Q: What does rev-vdW-DF2 give for the band of the Si-H stretch of SiH bonded to three Si (5 modes per cell) at the reacting site before the step Si-H* + Hf(NEtMe)4 → Si-Hf(NEtMe)3* + HNEtMe on H-passivated Si(111) surface with one H bonded to each top-layer Si (1.2 nm² supercell)?
A: The average length of the bonds undergoing the stretching vibration is 1.508 angstrom.

Task: estimate the DFT-PBEsol result for nickel monosilicide in Pnma (MnP-type, b < a < c, uniaxial tension along [110], all other stress components relaxed) (remark: the same calculation in r2SCAN missed its lab check; not well converged with the k-mesh, so an early peak may not be real).
Answer: theoretical tensile strength, taken at the first true-stress peak 19.6 GPa